Crystal & Symmetry & System & Method & Remark & Result & experimental value \\
\hline
rorisite (CaFCl) & P4/nmm & - & GW (G₀W₀@PBEsol) & - & calculated smallest direct gap 8.905 eV & - \\
B19 IrMo & - & - & DFT (PBEsol) & - & formation energy -0.4 eV per atom & - \\
trigonal cadmium magnesium nitride (CdMg$_{2}$N$_{2}$) & P-3m1, No. 164 & - & r2SCAN meta-GGA & - & volume 13 Å³ per atom & - \\
hexagonal W$_{2}$CSi & P-6m2, No. 187 & - & PET-OMAD-S (machine-learned potential) & - & bulk modulus 281 GPa & - \\
trigonal Ni-Cu-Al compound NiCuAl & P3m1, No. 156 & - & DFT (PBEsol) & - & resistivity times mean free path, ρλ (mean over directions) 8.728 10⁻¹⁶ Ω m²; resistivity times mean free path, ρλ (in the basal plane) 9.081 10⁻¹⁶ Ω m²; resistivity times mean free path, ρλ (along c) 8.099 10⁻¹⁶ Ω m²; Poisson's ratio (Hill average) 0.328; longitudinal speed of sound in a polycrystal 5.802 km/s; transverse speed of sound in a polycrystal 2.933 km/s & - \\
hexagonal La-Pt compound LaPt$_{5}$ & P6/mmm, No. 191 & - & revPBE & - & formation energy -0.7 eV per atom & - \\
trigonal In-Au-Cu-Sn compound InAuCuSn & P3m1, No. 156 & - & PET-MAD-S 1.6 (machine-learned potential) & - & lowest optical phonon at the zone centre (negative if imaginary) 76.75 cm⁻¹ & - \\
NiCuAl2 & P4/mmm & on the lattice of RuCuAl2 & DFT (PBE) & - & density of states within about 0.2 eV of the Fermi level 0.281 states/eV per atom; mean Fermi velocity 8.235 10⁵ m/s & - \\
cubic V-Fe-Cd compound VFe$_{2}$Cd & Fm-3m, No. 225 & - & DFT (PBEsol) & doubtful & bulk modulus 167 GPa & - \\
alpha′-Ag3In & Pm-3m & at 5 GPa & PET-OMAD-S (machine-learned potential) & - & bulk modulus 125 GPa & - \\
cubic cesium auride & Pm-3m, No. 221 & - & HSE06@PBE & - & calculated band gap 1.0 eV & optical gap 2.6 eV (CsCl type, 298 K) \\
cubic copper & Fm-3m, No. 225 & (001) biaxial strain, ε = -0.75% & SevenNet-0 (machine-learned potential) & - & energy relative to the unstrained cell 0.522 meV/atom; mean in-plane stress, positive in tension -0.965 GPa & - \\
cubic Laves phase Ir$_{2}$Ca & - & - & DFT (PBE) & - & volume 18 Å³ per atom & - \\
hexagonal molybdenum phosphide & P-6m2, No. 187 & uniaxially strained by +0.75% along [1-100] & DFT-LDA & - & density of states within about 0.2 eV of the Fermi level 0.392 states/eV per atom; mean Fermi velocity 6.196 10⁵ m/s; Drude plasma energy (mean over directions) 5.542 eV; resistivity times mean free path, ρλ (mean over directions) 10.93 10⁻¹⁶ Ω m²; energy relative to the unstrained cell 0.759 meV/atom; uniaxial stress, positive in tension 2.288 GPa & - \\
A15 PtV$_{3}$ & - & - & WC & - & density of states within about 0.2 eV of the Fermi level 1.345 states/eV per atom & - \\
hexagonal strontium diboride & P6/mmm, No. 191 & - & DFT (PBEsol) & - & calculated band gap 0.0 eV & - \\